We ran DD-RSH-CAM on SrSbAsO6 [P312] (+4.5% shear strain between [1-100] and [0001]) and found that its theoretical electronic band gap is 6.89 eV.

When Sn2BiSbSe5 [Cmc2_1] is calculated with HSE (remark: doubtful: the gap is so narrow that the bands may be crossed or inverted), the theoretical electronic band gap is 0.13 eV.

We ran HSE06@PBE on GeC [P3m1] (at 20 GPa) and found that its theoretical electronic band gap is 2.73 eV.

When Ba2LuWO6 [C2/m] (on the lattice of Ca2LuWO6) is calculated with OFR2, the theoretical electronic band gap is 0.00 eV.

When MgAg2GeSe4 [Fmm2] is calculated with r2SCAN+rVV10, the theoretical electronic band gap is 0.53 eV.

When Re2MoTe6 [C2/m] (at 8 GPa) is calculated with HSE, the theoretical electronic band gap is 0.00 eV.

We ran SCAN0 on Ta4Fe2NiPtSn4 [I-4] and found that its theoretical electronic band gap is 1.71 eV.

When Cd2HgZnSe4 [Imm2] is calculated with GGA-PBEsol (remark: doubtful: the gap is so narrow that the bands may be crossed or inverted), the theoretical electronic band gap is 0.08 eV.